First-principles data

amorphous InGaZnO4 of low density (5.24 g/cm³), Zn atom (neighbours O at 1.98, 2.04, 2.09 and 2.14 Å; nearest metal Zn at 2.90 Å; 1.67 Å from the defect) at an O vacancy (charge +2; the missing O was bonded to 2 Ga and 1 Zn; nearest metals Zn at 1.7 Å, Ga at 2.6 Å, Ga at 2.8 Å, Ga at 3.6 Å and Ga at 3.7 Å) by HSE06 on r²SCAN geometries (remark: such values missed their lab check; a learned potential made the glass; includes a lasting rearrangement of the glass; the sign means little, as η is near 1) → quadrupole coupling C_Q of ⁶⁷Zn -13.7 MHz, field-gradient asymmetry η 0.95